TiN(111), with a full layer of NH in the places of the next N, reaction N-H* + Ru(dmbd)(CO)3 → N-Ru(CO)3(dmbd·H)* (Ru(dmbd)(CO)3 = tricarbonyl(2,3-dimethylbutadiene)ruthenium), 0.93 nm² cell by r2SCAN+rVV10 (remark: this method missed its lab check on barriers; a structure isn't fully relaxed; crowded by its periodic images; the path was followed in a higher electronic state) -> E$_{a}$ from the adsorbed state 2.12 eV, TS energy relative to separated reactants 1.45 eV